Zn2Sn2As3P (C2) | r2SCAN+rVV10 | rms atomic displacement of zinc per Cartesian direction at 0 K: 0.048 Å | rms atomic displacement of tin per Cartesian direction at 0 K: 0.038 Å | rms atomic displacement of arsenic per Cartesian direction at 0 K: 0.042 Å | rms atomic displacement of phosphorus per Cartesian direction at 0 K: 0.049 Å
trigonal WSc2O6 (P321) | r2SCAN | rms atomic displacement of scandium per Cartesian direction at 0 K: 0.043 Å | rms atomic displacement of tungsten per Cartesian direction at 0 K: 0.028 Å | rms atomic displacement of oxygen per Cartesian direction at 0 K: 0.054 Å
rhombohedral ordered MgTe0.75Se0.25 (R3m) | r2SCAN+rVV10 | rms atomic displacement of magnesium per Cartesian direction at 0 K: 0.063 Å | rms atomic displacement of tellurium per Cartesian direction at 0 K: 0.045 Å | rms atomic displacement of selenium per Cartesian direction at 0 K: 0.048 Å
trigonal InScMnF6 (P312) | r2SCAN+U | rms atomic displacement of manganese per Cartesian direction at 0 K: 0.053 Å | rms atomic displacement of scandium per Cartesian direction at 0 K: 0.051 Å | rms atomic displacement of indium per Cartesian direction at 0 K: 0.059 Å | rms atomic displacement of fluorine per Cartesian direction at 0 K: 0.077 Å
monoclinic Ag2B2SeS3 (C2) | r2SCAN | rms atomic displacement of silver per Cartesian direction at 0 K: 0.051 Å | rms atomic displacement of boron per Cartesian direction at 0 K: 0.060 Å | rms atomic displacement of selenium per Cartesian direction at 0 K: 0.042 Å | rms atomic displacement of sulfur per Cartesian direction at 0 K: 0.048 Å
monoclinic Ga2Cu2TeSe3 (C2) | r2SCAN | rms atomic displacement of copper per Cartesian direction at 0 K: 0.053 Å | rms atomic displacement of gallium per Cartesian direction at 0 K: 0.044 Å | rms atomic displacement of tellurium per Cartesian direction at 0 K: 0.038 Å | rms atomic displacement of selenium per Cartesian direction at 0 K: 0.042 Å
tetragonal BaSiAs2 (I-42d) | r2SCAN+rVV10 | rms atomic displacement of barium per Cartesian direction at 0 K: 0.042 Å | rms atomic displacement of silicon per Cartesian direction at 0 K: 0.050 Å | rms atomic displacement of arsenic per Cartesian direction at 0 K: 0.045 Å
chalcopyrite lithium indium telluride | r2SCAN+rVV10 | rms atomic displacement of lithium per Cartesian direction at 0 K: 0.096 Å | rms atomic displacement of indium per Cartesian direction at 0 K: 0.045 Å | rms atomic displacement of tellurium per Cartesian direction at 0 K: 0.045 Å
FeAs3O9 (Cc) | r2SCAN+U | rms atomic displacement of iron per Cartesian direction at 0 K: 0.041 Å | rms atomic displacement of arsenic per Cartesian direction at 0 K: 0.037 Å | rms atomic displacement of oxygen per Cartesian direction at 0 K: 0.063 Å
orthorhombic C2H6N4O4PRb (Fdd2) | r2SCAN+rVV10 | rms atomic displacement of rubidium per Cartesian direction at 0 K: 0.053 Å | rms atomic displacement of carbon per Cartesian direction at 0 K: 0.058 Å | rms atomic displacement of phosphorus per Cartesian direction at 0 K: 0.047 Å | rms atomic displacement of oxygen per Cartesian direction at 0 K: 0.068 Å | rms atomic displacement of nitrogen per Cartesian direction at 0 K: 0.069 Å | rms atomic displacement of hydrogen per Cartesian direction at 0 K: 0.133 Å
triclinic Cs3Mo4O16P3 (P1) | r2SCAN+U | rms atomic displacement of cesium per Cartesian direction at 0 K: 0.056 Å | rms atomic displacement of molybdenum per Cartesian direction at 0 K: 0.034 Å | rms atomic displacement of phosphorus per Cartesian direction at 0 K: 0.044 Å | rms atomic displacement of oxygen per Cartesian direction at 0 K: 0.059 Å
CaP2N4 (Cc) | r2SCAN | rms atomic displacement of calcium per Cartesian direction at 0 K: 0.051 Å | rms atomic displacement of phosphorus per Cartesian direction at 0 K: 0.037 Å | rms atomic displacement of nitrogen per Cartesian direction at 0 K: 0.052 Å
CuZnGaSe3 (Cm) | r2SCAN | rms atomic displacement of copper per Cartesian direction at 0 K: 0.053 Å | rms atomic displacement of zinc per Cartesian direction at 0 K: 0.049 Å | rms atomic displacement of gallium per Cartesian direction at 0 K: 0.044 Å | rms atomic displacement of selenium per Cartesian direction at 0 K: 0.042 Å
rhombohedral Ni2SrTeO6 (R3) | r2SCAN+U | rms atomic displacement of nickel per Cartesian direction at 0 K: 0.041 Å
α-iodic acid | r2SCAN+rVV10 | rms atomic displacement of hydrogen per Cartesian direction at 0 K: 0.136 Å | rms atomic displacement of iodine per Cartesian direction at 0 K: 0.036 Å | rms atomic displacement of oxygen per Cartesian direction at 0 K: 0.065 Å
CaAl2As2O7 (R32) | r2SCAN | rms atomic displacement of calcium per Cartesian direction at 0 K: 0.051 Å | rms atomic displacement of aluminum per Cartesian direction at 0 K: 0.046 Å | rms atomic displacement of arsenic per Cartesian direction at 0 K: 0.040 Å | rms atomic displacement of oxygen per Cartesian direction at 0 K: 0.061 Å
monoclinic BaMo3B4O12 (C2) | r2SCAN+U | rms atomic displacement of barium per Cartesian direction at 0 K: 0.037 Å | rms atomic displacement of molybdenum per Cartesian direction at 0 K: 0.032 Å | rms atomic displacement of boron per Cartesian direction at 0 K: 0.052 Å | rms atomic displacement of oxygen per Cartesian direction at 0 K: 0.058 Å